DFT results

crystal  case  functional  remark  E<sub>B</sub>(Ti 2p3/2) (E<sub>F</sub> = 0, calibrated to one experimental line) [eV]
bare (100) face of TiN  surface Ti atom (bonded to 5 N, and to Cl of the adsorbate; level with the adsorbate-free surface's top heavy atom; one of 4 alike) beside intact adsorbed TiCl4, coverage 0.86 × 10¹⁴ cm⁻²  RPBE ΔSCF on r2SCAN+rVV10 geometries  its lab check passed, but had no case like this; its calibration, in a metal, may not carry over  454.88
pristine C54 TiSi<sub>2</sub>(001)  surface Ti atom (bonded to 8 Si, and to C and Co of the adsorbate; level with the adsorbate-free surface's top heavy atom) beside reacted CoCp(CO)2 (split into C5H5Co (on Si and Ti), CO (on Ti) and CO (on Si and Ti)), coverage 0.64 × 10¹⁴ cm⁻²  r2SCAN ΔSCF on r2SCAN+rVV10 geometries  its lab check passed, but had no case like this; the thin slab distorts; the surface is metastable, as it has a lower form; its calibration, in a metal, may not carry over; other products may be lower  453.63